First-principles data

compound, symmetry, method, result
MgCd2O3, Cm, r2SCAN, mass per unit volume 5.577 g/cm^3; mean distance to the closest neighbouring atom 2.078 Å; mean Cd–neighbor distance (4 nearest neighbors) 2.177 Å
NaLi3F4, Pm-3m, PBEsol, mass per unit volume 2.641 g/cm^3; mean distance to the closest neighbouring atom 2.112 Å; unit-cell edge length a 4.223 Å; mean Li–neighbor distance (6 nearest neighbors) 2.112 Å; mean Na–neighbor distance (6 nearest neighbors) 2.112 Å
Ta6AsP5, P-62m, PBEsol, mass per unit volume 11.62 g/cm^3; mean distance to the closest neighbouring atom 2.514 Å; unit-cell edge length a 5.673 Å; unit-cell edge length c 6.746 Å; mean As–neighbor distance (6 nearest neighbors) 2.587 Å; mean P–neighbor distance (6 nearest neighbors) 2.524 Å
W3MoTe7Se, Pm, PBE+D3(BJ), mass per unit volume 9.329 g/cm^3; mean distance to the closest neighbouring atom 2.716 Å; unit-cell edge length a 6.215 Å; b-axis length 3.459 Å; mean Te–neighbor distance (3 nearest neighbors) 2.749 Å; mean Se–neighbor distance (3 nearest neighbors) 2.646 Å
In3PSbAs, Pmm2, r2SCAN, mass per unit volume 5.352 g/cm^3; mean distance to the closest neighbouring atom 2.631 Å; unit-cell edge length a 4.377 Å; b-axis length 13.14 Å; unit-cell edge length c 6.174 Å; mean As–neighbor distance (4 nearest neighbors) 2.649 Å
In9AlGa2Se12, P31m, PBE+D3(BJ), mass per unit volume 5.307 g/cm^3; mean distance to the closest neighbouring atom 2.604 Å; unit-cell edge length a 6.843 Å; unit-cell edge length c 16.57 Å; mean Ga–neighbor distance (4 nearest neighbors) 2.570 Å; mean Al–neighbor distance (4 nearest neighbors) 2.527 Å
AlInGaSe2S, Cm, PBE+D3(BJ), mass per unit volume 4.454 g/cm^3; mean distance to the closest neighbouring atom 2.429 Å; unit-cell edge length a 19.50 Å; b-axis length 3.764 Å; unit-cell edge length c 9.214 Å; conventional unit-cell parameter β 117.7 degrees
MgSnO3, R32, PBE, mass per unit volume 5.437 g/cm^3; mean distance to the closest neighbouring atom 2.065 Å; unit-cell edge length a 5.306 Å; unit-cell edge length c 14.36 Å; mean Sn–neighbor distance (6 nearest neighbors) 2.112 Å
NiIr3Ge2Si2, Fmm2, PBE, mass per unit volume 12.32 g/cm^3; mean distance to the closest neighbouring atom 2.492 Å; unit-cell edge length a 5.928 Å; b-axis length 7.377 Å; unit-cell edge length c 10.31 Å; mean Ni–neighbor distance (10 nearest neighbors) 2.701 Å
HfTi3O8, P-4m2, PBE, mass per unit volume 5.970 g/cm^3; mean distance to the closest neighbouring atom 1.940 Å; unit-cell edge length a 3.449 Å; mean Ti–neighbor distance (4 nearest neighbors) 1.925 Å
AlIn2Ga3As6, Cm, PBEsol, mass per unit volume 5.182 g/cm^3; mean distance to the closest neighbouring atom 2.475 Å; unit-cell edge length a 7.103 Å; b-axis length 12.30 Å; unit-cell edge length c 7.115 Å; conventional unit-cell parameter β 109.4 degrees
MgZnAl4Se8, F-43m, PBEsol, mass per unit volume 4.568 g/cm^3; mean distance to the closest neighbouring atom 2.507 Å; unit-cell edge length a 10.64 Å; mean Zn–neighbor distance (4 nearest neighbors) 2.474 Å; mean Mg–neighbor distance (4 nearest neighbors) 2.513 Å